When a platinum-for-silicon substitution in 4H-carborundum (P63mc) (4H polytype, charge 0, spin 1, on the hexagonal site of Si, about Cs symmetry, nucleus: C with 3 Si at 1.85 to 1.86 Å and 1 Pt at 2.06 Å, 2.06 Å from the atom with the most spin) is calculated with HSE06 (remark: the ground state is unsure), the ¹³C Fermi contact term a is 16.8 MHz, the dipolar part of the ¹³C hyperfine interaction, (A∥ − A_iso)/2 is 10.7 MHz, the Voronoi atomic spin population ρ is 0.264 electrons, the s-projected spin magnetization within the atom's PAW sphere is 0.009 electrons and the p contribution to the site's PAW-sphere spin magnetisation is 0.131 electrons.